We ran PBE0-D3(BJ)//ωB97X-D3(BJ) on the process GeH3Br(g) + e⁻ → GeH3(g) + Br⁺(g) + 2e⁻ (remark: not checked against measurements) and found that its 0 K thermochemical threshold energy is 15.25 eV.